crystal & symmetry & system & method & remark & result \\
\hline
tetragonal K$_{2}$LuYF$_{8}$ & P4/mmm & - & r2SCAN meta-GGA & - & calculated VBM–CBM gap 6.78 eV \\
cubic TiCoRuNb & F-43m & - & DFT (PBEsol) & not the ground state & θ$_{D}$^el 376.2 K \\
hexagonal InCu$_{6}$Ni & P-6m2 & - & DFT (PBEsol) & - & volume per atom 12.3 A^3/atom \\
EuAgAl3 & I4mm & - & r2SCAN meta-GGA & - & S-wave velocity of the polycrystalline material 2.684 km/s; θ$_{D}$^el 322.6 K \\
trigonal GaTlSTe & P3m1 & - & DFT-LDA & - & density of states N(E) averaged over approximately E$_{F}$ ± 0.2 eV 0.114 states/eV per atom \\
pyrochlore indium germanate & - & under biaxial strain of +0.75% in the (111) plane & DFT (PBEsol) & - & average electron effective mass 0.18 mₑ \\
monoclinic HgPb$_{2}$S$_{2}$Br$_{2}$ & C2/m & - & HSE06 hybrid DFT & - & calculated VBM–CBM gap 2.85 eV \\
Cr2FeGaN & P4/mmm & -1.2% biaxial strain in the (001) plane & PBEsol+DMFT & - & maximum PM-phase persistent d-shell moment 0.995 Bohr magnetons; maximum equal-time d-shell moment 2.093 Bohr magnetons; ratio of the quasiparticle effective mass to the band mass 2.302 \\